Task: estimate the DFT (PBEsol) result for Ni3AuC in Pm-3m (on the lattice of Ni3AuO).
Answer: density of states within about 0.2 eV of the Fermi level 0.957 states/eV per atom, spin polarisation near the Fermi level 2.65 %, shear modulus (Hill average) 60.42 GPa, Young's modulus (Hill average) 165.7 GPa, elastic constant C11 342.3 GPa and elastic constant C12 150.5 GPa